Computed values

Compound	Space group	System	Functional	Remark	Result
Sr2ZnNAs	P21/m, No. 11	(100) slab, 13.0 Å thick	TM	-	EA 1.7 eV
ZrAuAl2	Cmcm, No. 63	-	r2SCAN+SOC	-	theoretical band gap E_g 0.0 eV
wolframite-type magnesium tungstate	-	(001) slab, 7.4 Å thick	DFT-PBEsol	-	nearest-neighbor distance averaged over all atoms 1.850 Å; film thickness (nucleus to nucleus) 6.787 Å; minimum distance between any two atoms 1.767 Å
Mg4PtSi2	R-3m, No. 166	(11-20) slab, 8.8 Å thick	DFT-HSE06	-	theoretical band gap E_g 0.0 eV
Pd2AuZn	P4/mmm, No. 123	-	DFT-PBEsol	-	density of states N(E) averaged over approximately E_F ± 0.4 eV 0.285 states/eV per atom
Si8CGe7	Pmm2	Bi substituting for Si (site 4 of 6), 1 in 16	DFT-PBEsol	-	density of states N(E) averaged over approximately E_F ± 0.4 eV 0.117 states/eV per atom
Ga3N2P	Imm2, No. 44	(100) slab, 5.1 Å thick	DFT-r2SCAN	-	surface energy γ 1.3 J m-2
ZrCr3Mo3P4	P-6m2	-	AM05	-	density of states N(E) averaged over approximately E_F ± 0.4 eV 0.957 states/eV per atom; highest spin magnetic moment among all atomic sites 0.000 μB
CdSnO3 (cadmium metastannate)	P21/m, No. 11	(010) slab, 6.5 Å thick	DFT-HSE06	-	nearest-neighbor distance averaged over all atoms 1.982 Å; film thickness (nucleus to nucleus) 5.368 Å; minimum distance between any two atoms 1.921 Å
AuAs2F12	P-1	-	rVV10	-	density of states N(E) averaged over approximately E_F ± 0.4 eV 0.180 states/eV per atom
FeNi2	P-3m1, No. 164	substitutional Li on the Ni site (Li_Ni), 1/18 substitution	DFT-r2SCAN	-	density of states N(E) averaged over approximately E_F ± 0.4 eV 0.831 states/eV per atom; degree of spin polarisation around E_F -66.56 %; net spin magnetic moment per cell 37.39 μB; highest spin magnetic moment among all atomic sites 2.941 μB
AuCu2Zn	I-4m2, No. 119	(100) slab, 9.4 Å thick	optB88-vdW	doubtful: it includes the strain energy of another functional's geometry	surface energy γ 1.3 J m-2
In7GaAs5Sb3	Pm, No. 6	neutral As-on-Sb antisite defect (As_Sb) (site 2 of 3), 32-atom host supercell, chemical potentials taken from the elemental phases	PET-OMat-S (machine-learned potential)	-	energy of formation -0.3 eV
Ba2ZnO3	C2/c, No. 15	substitutional Si on the O site (Si_O) (site 1 of 4), 1/12 substitution	r2SCAN+D3(BJ)-ATM	-	energy of substitution 6.2 eV
Pd5Ge	C2/m, No. 12	-	HISS	-	density of states N(E) averaged over approximately E_F ± 0.4 eV 0.326 states/eV per atom
SrPtAgGa2	P4/nmm, No. 129	-	DFT-r2SCAN	-	density of states N(E) averaged over approximately E_F ± 0.2 eV 0.496 states/eV per atom
Y2MnSe4	Fd-3m, No. 227	neutral Se vacancy defect (Vac_Se), 28-atom supercell	DFT-r2SCAN	-	mean radial displacement of the defect's first coordination shell (positive outward) 0.575 Å; maximum atomic displacement in the host lattice 2.011 Å
Co2IrPtAl12	Pm, No. 6	-	PET-OMat-S (machine-learned potential)	-	transverse acoustic velocity v_T in polycrystalline form 2.571 km s⁻¹; elastic Debye temperature θ_D 346.3 K
Yb2CoNi3Si4	C222, No. 21	-	MACE-MPA-0 (machine-learned potential)	-	K_0 107 GPa
RhPtSi	F-43m	Zn substituting for Pt, 1 in 8	r2SCAN+SOC	-	density of states N(E) averaged over approximately E_F ± 0.4 eV 0.264 states/eV per atom
D022 Pd3In	-	substitutional Cu on the In site (Cu_In), 1/8 substitution	MACE-MPA-0 (machine-learned potential)	-	energy of substitution 1.6 eV
Mn4Co3Ni	I4/mmm, No. 139	-	r2SCAN+rVV10	doubtful: it includes the strain energy of another functional's geometry	formation energy from the elements -0.2 eV/atom
MgCu2SiSTe3	Cm, No. 8	substitutional I on the Te site (I_Te) (site 1 of 2), 1/12 substitution	DFT-HSE06	-	energy of substitution 0.9 eV
La2AuZn4Al3	P-4m2, No. 115	substitutional Sn on the Al site (Sn_Al) (5-fold site), 1/12 substitution	DFT-r2SCAN	-	unit-cell parameter a 4.358 Å; c-axis length 10.67 Å; average distance from the dopant site to its 5 nearest neighbors 2.697 Å; change in average atomic volume 0.978 %
Ga5N2PAs2	R3m, No. 160	substitutional Te on the As site (Te_As) (site 2 of 2), 1/8 substitution	mBEEF	doubtful: it includes the strain energy of another functional's geometry	energy of substitution 1.0 eV
CoTeBr	Pmmn, No. 59	-	MVS	-	total magnetic moment per atom 0.1 μB per atom
LiCa2NSe	P4/mmm, No. 123	neutral N vacancy defect (Vac_N), 40-atom host supercell, chemical potentials taken from the elemental phases	SevenNet-l3i5+D3(BJ) (machine-learned potential)	-	energy of formation 3.4 eV
C (carbon)	P6/mmm, No. 191	neutral H interstitial (H_i), 72-atom supercell	TM	-	net spin magnetic moment per cell 1 μB; highest spin magnetic moment among all atomic sites 0.368 μB
RbNaS	P4/nmm, No. 129	substitutional Pt on the Na site (Pt_Na), 1/8 substitution	DFT-r2SCAN	-	net spin magnetic moment per cell 1 μB; highest spin magnetic moment among all atomic sites 0.531 μB
Mg2Pt5Sb	Pbam, No. 55	substitutional Pb on the Sb site (Pb_Sb), 1/4 substitution	AM05	-	density of states N(E) averaged over approximately E_F ± 0.4 eV 0.336 states/eV per atom
SrCa2Mg9	R-3m, No. 166	substitutional Y on the Ca site (Y_Ca), 1/8 substitution	DFT-r2SCAN	-	density of states N(E) averaged over approximately E_F ± 0.4 eV 0.573 states/eV per atom
Cr5Al8	R3m	Mn substituting for Cr (next to 3 Al and 9 Cr), 1 in 10	HLE17	doubtful	density of states N(E) averaged over approximately E_F ± 0.4 eV 0.539 states/eV per atom; degree of spin polarisation around E_F -7.58 %; net spin magnetic moment per cell 24.93 μB; highest spin magnetic moment among all atomic sites 3.283 μB